crystal & symmetry & system & theory & remark & result \\
\hline
ZrNbC & P3m1, #156 & (1+1) SL & rSCAN & - & heat of formation -0.65 eV per atom \\
Ni3GeTe2 & - & sheet, two layers, turned 180°, Te over Te & rVV10 & - & density of states within about 0.2 eV of the Fermi energy 0.642 states/eV per atom; interlayer binding energy E$_{b}$ of the two sheets 0.395 J/m2 \\
TiBr$_{2}$I$_{2}$ & Cmmm, #65 & - & PET-OMat-S+D3(BJ) (machine-learned potential) & - & atomic volume 31.5 Å³/atom \\
Pt2Ag5Au5 & Pmma & 2 + 2 superlattice & DFT (r2SCAN) & - & D$_{calc}$ 15.58 g/cm³; mean nearest-neighbour (NN) spacing 2.851 Å; a 4.039 Å; b lattice parameter 12.27 Å; length of lattice vector c 8.230 Å; Ag–neighbour distance averaged over the 12 closest atoms 2.886 Å \\
ordered Ba$_{0.5}$Ca$_{0.5}$Mg$_{2}$Sb$_{2}$ & Cmme, #67 & (2+2) SL & hybrid DFT (HSE06) & - & atomic volume 29.4 Å³/atom \\
ordered TiFeIrAl$_{0.5}$Ga$_{0.5}$ & P$\bar{4}$m2, #115 & (2+2) SL & WC & doubtful: it includes the strain energy of another functional's geometry & heat of formation -0.74 eV per atom \\
LaNiGe2 & Cmcm & - & DFT (r2SCAN) & - & heat of formation -0.81 eV per atom \\
ordered LiLuPdSi$_{0.5}$Ge$_{0.5}$ & R3m, #160 & (1+1) SL & SevenNet-0 (machine-learned potential) & - & atomic volume 16.4 Å³/atom \\
CoNiPt2 & Pmmm & 3 + 3 superlattice & DFT (r2SCAN) & doubtful: it includes the strain energy of another functional's geometry & heat of formation -0.14 eV per atom \\
Sr$_{2}$MgZnN & P4/mmm, #123 & - & hybrid DFT (HSE06) & - & density of states within about 0.4 eV of the Fermi energy 0.579 states/eV per atom \\
MgNbCo2 & Fm-3m & - & DFT (r2SCAN) & - & density of states within about 0.4 eV of the Fermi energy 0.541 states/eV per atom; electron spin polarization in an energy window around E$_{F}$ 39.07 %; G$_{H}$ 87.41 GPa; E$_{VRH}$ 221.2 GPa; single-crystal elastic constant C11 252.8 GPa; single-crystal elastic constant C12 109.0 GPa \\
Hf$_{2}$Zr$_{2}$C & P4/mmm, #123 & (1+1) SL & PET-OMAD-S (machine-learned potential) & - & atomic volume 18.8 Å³/atom \\
LaVN$_{2}$ & P4/mmm, #123 & - & HISS & - & atomic volume 13.7 Å³/atom \\
MgAgP & P4/nmm, #129 & - & DFT-PBEsol & - & atomic volume 17.3 Å³/atom \\
LaCuHgAu & Amm2, #38 & (1+1) SL & DFT (r2SCAN) & - & atomic volume 22.7 Å³/atom \\
CaCuBi & F$\bar{4}$3m, #216 & - & DFT-PBEsol & - & heat of formation -0.49 eV per atom \\